RPBE predicts that the Si-rich antiphase boundary on (0 0 1) with displacement vector 1/3[0 0 -1] in C11b MoSi2 (remark: not checked against measurements) has a γ_APB at μ_Si = μ_Si(elemental) of 2.220 J/m^2.
r2SCAN gives the Ir-rich antiphase boundary on (1 0 0) with displacement vector 1/2[1 -1 1] in CsCl-type IrAl (remark: not checked against measurements) a γ_APB at μ_Al = μ_Al(elemental) of 4.595 J/m^2.
PBEsol predicts that the Lu-rich antiphase boundary on (1 0 0) with displacement vector 1/2[1 -1 0] in L12 Al3Lu (remark: not checked against measurements) has a γ_APB at μ_Al = μ_Al(elemental) of 1.031 J/m^2.
PBEsol predicts that the Sc-rich antiphase boundary on (2 1 0) with displacement vector 1/2[1 -1 1] in CsCl-type ScAl (remark: not checked against measurements) has a γ_APB at μ_Al = μ_Al(elemental) of 0.880 J/m^2.
RPBE predicts that the antiphase boundary on (3 1 0) with displacement vector 1/2[1 -1 1] in CsCl-type RhAl (remark: not checked against measurements) has a γ_APB of 1.700 J/m^2.
PBEsol predicts that NiAl (CsCl type) (1 1 1) APB, Ni-rich, displacement vector 1/2[1 -1 1] (remark: not checked against measurements) has a γ_APB at μ_Al = μ_Al(elemental) of 1.725 J/m^2.